Computed values

Si₂H₆* dissociation to 2 SiH₃* on the Mo(110) surface covered with 2.7 N(CH₃)₂ per nm² (supercell area of 1.12 nm²) was studied in r2SCAN+rVV10//rev-vdW-DF2 (remark: the same calculation in rev-vdW-DF2 missed its lab check on clean surfaces' barriers; only an estimate, as no saddle converged; a reactant or product has no intact minimum), where its reverse barrier referenced to the products adsorbed separately equals 4.86 eV and its apparent activation energy relative to the gas-phase reactant equals -0.25 eV.